Simulation summary

According to the study of adsorption in HSE06+D4 (starting from r²SCAN's structures), the (0001) face of Nb3Sn2C2 (space group R-3m, #166) has a CO adsorption energy (HSE06+D4) of -0.14 eV.
According to r²SCAN, the (111) face of ordered Ga0.5Al0.5F3 (space group Fm-3m, #225) has a surface energy γ of 1.05 J/m2.
At the r²SCAN, against HSE06's band edges level, a beryllium substitutional on aluminum (BeAl) in Al6TeO12 (space group R-3, #148) shows an energy of the defect's acceptor level (E_VBM = 0) of 1.98 eV and an energy separation between the deepest defect level and the nearest band edge of 1.98 eV.
At the r²SCAN+rVV10 level, AgAuSc2O4 (space group R-3m, #166) shows a bulk modulus of 147 GPa.
According to r²SCAN, Ni24Ru3OsZn4 (space group P4/mmm) has a ρ_calc of 9.94 g/cm3, an E_compound − E_competing phases of 46 meV per atom, a cohesive energy per atom of 4.54 eV/atom and a density of states at the Fermi level of 0.67 per eV per atom.
According to r²SCAN, ScTaN (space group P4/nmm, #129) has a bulk modulus of 203 GPa.
According to r²SCAN+rVV10, La3WO6Cl3 (space group P63/m, #176) has a ΔH_f of -3.29 eV/atom.
At the HSE06 level, NdY2Ta3O12 (space group C2/c, #15) (remark: 4f levels left out) shows a theoretical E_gap of 5.68 eV.
At the r²SCAN level, Ta8C6N3 (space group P-31m, #162) shows a cell volume per atom of 11.4 A^3/atom.
As measured, V (Im-3m) has a density of 6.1 g/cm³ (293 K) and a cohesive energy of 5.31 eV per atom. At the r²SCAN level, V (space group Pm-3m, #221) (spin-restricted) shows a ρ_calc of 6.32 g/cm3, a cohesive energy per atom of 4.62 eV/atom and a density of states at the Fermi level of 1.61 per eV per atom.
According to PBEsol, CrB-type ScSi (space group Cmcm) (elements: metals) has an E_form of the lowest-energy stoichiometric antisite pair of 4.60 eV.
At the r²SCAN+rVV10 level, Pb3Ir2Te3 (space group R-3) shows a total magnetic moment per atom of 0.00 μ_B/atom.